First-principles data

Crystal & System & Theory & Remark & Core-level Zr 3d5/2 binding-energy shift (relative to the substrate's own line) [eV] \\
\hline
hydroxylated monoclinic ZrO2(-111), with 4.5 bridging OH per nm² & surface Zr atom (bonded to 6 O, and to N of the adsorbate; 1.5 Å below the adsorbate-free surface's top heavy atom) beside intact adsorbed HNMe2, coverage 0.75 per nm² & PBEsol ΔSCF on r²SCAN+rVV10 geometries & its lab check passed, but had no case like this; less sure for a transition metal in a compound & -0.25 \\